{"compound": "Ti3HfO5", "space_group": "C2, No. 5", "method": "r²SCAN+U", "remark": "the magnetic order is undecided", "magnetic moment per atom [Bohr magnetons per atom]": 0.07}
{"compound": "molybdenum sesquioxide", "space_group": "P21/m, No. 11", "method": "DFT (r2SCAN)", "magnetic moment per atom [Bohr magnetons per atom]": 0.00}
{"compound": "SrCa3Mn4O12", "space_group": "Pmc21", "method": "r²SCAN+U", "magnetic moment per atom [Bohr magnetons per atom]": 0.00}
{"compound": "Sn2CoSi2", "space_group": "P-4m2, No. 115", "method": "DFT (r2SCAN)", "magnetic moment per atom [Bohr magnetons per atom]": 0.00}
{"compound": "nickel(II) metaphosphate", "space_group": "C2/c, No. 15", "method": "r²SCAN+U", "magnetic moment per atom [Bohr magnetons per atom]": 0.00}
{"compound": "TiV4W3", "space_group": "P-4m2", "method": "DFT (r2SCAN)", "magnetic moment per atom [Bohr magnetons per atom]": 0.32}
{"compound": "GaMo3O6", "space_group": "R3", "method": "DFT (r2SCAN)", "magnetic moment per atom [Bohr magnetons per atom]": 0.00}
{"compound": "SmTc2Si2", "space_group": "I4/mmm", "method": "DFT (r2SCAN)", "remark": "4f moments left out; the magnetic order is undecided", "magnetic moment per atom [Bohr magnetons per atom]": 0.16}
{"compound": "V2CuLiO6", "space_group": "P-1, No. 2", "method": "r²SCAN+U", "magnetic moment per atom [Bohr magnetons per atom]": 0.00}
{"compound": "MnCo2ZnO4", "space_group": "Amm2, No. 38", "method": "r²SCAN+U", "magnetic moment per atom [Bohr magnetons per atom]": 0.00}
{"compound": "Ta6Ni7Sn7", "space_group": "R3", "method": "DFT (r2SCAN)", "magnetic moment per atom [Bohr magnetons per atom]": 0.00}
{"compound": "CrNbHf2C4", "space_group": "R-3m, No. 166", "method": "DFT (r2SCAN)", "magnetic moment per atom [Bohr magnetons per atom]": 0.00}